First-principles data

BaCu₆Sn₂ intermetallic (space group No. 123) by DFT-r2SCAN → Im ε_inter at ħω = 0.5 eV 70, Im ε_inter at ħω = 0.75 eV 38, Im ε_inter at ħω = 1 eV 32, Im ε_inter at ħω = 1.25 eV 26, Im ε_inter at ħω = 1.5 eV 22, Im ε_inter at ħω = 2 eV 16
Cu8Sn (space group I4/mmm) by DFT-r2SCAN → hyperbolic window width 0.00 eV, mean imaginary dielectric constant ε₂ due to interband transitions at wavelengths of 800 to 2500 nm 30
sodium manganese bromide Na₂Mn₂Br₇ (space group No. 12) by r2SCAN+U+rVV10 → Curie–Weiss temperature 698 K
C₂₈H₁₀F₁₀ (space group No. 2) by r2SCAN with spin–orbit coupling → magnitude of the valence-band spin splitting 0.00 meV, α (VB spin splitting) 0.00 eV Å, spin splitting of the conduction band 0.00 meV, CB spin-splitting coefficient α 0.00 eV Å
La3Ni3Sb4 (space group I-43d) by DFT-r2SCAN → plasma energy 1.32 eV, RMS Fermi velocity 1.32 ×10⁵ m/s, product of electrical resistivity ρ and carrier mean free path λ 43.7 ×10⁻¹⁶ Ω m²
Hf₄InC₂Bi (space group No. 187) by DFT-r2SCAN → occupation n_5d per Hf atom 3.0, occupation n_5s per In atom 1.2, EF-referenced center of mass of the occupied In 5s partial DOS -5.54 eV, occupation n_5p per In atom 2.2, EF-referenced center of mass of the occupied In 5p partial DOS -2.62 eV, occupation n_2p per C atom 3.3
K₂Cd₂Te₂Se (space group No. 12) by r2SCAN+rVV10 → electron effective mass along [010] 0.20 m_0, electron eff. mass (8° off the (100) normal) 0.23 m_0, effective electron mass at 8° to the c direction 0.43 m_0
CoPd₂Sn₄ intermetallic (space group No. 166) by DFT-r2SCAN → occupation n_5p per Sn atom 2.5, EF-referenced center of mass of the occupied Sn 5p partial DOS -3.38 eV